DFT results

Crystal  Space group  Theory  Largest principal Born charge of V [e]
NaV2O4  Pmmn  derived from Berry phases for the Born charges (r2SCAN+U)  8.71
Ag2MnV2O7  P-421m  derived from Berry phases for the Born charges (r2SCAN+U)  4.54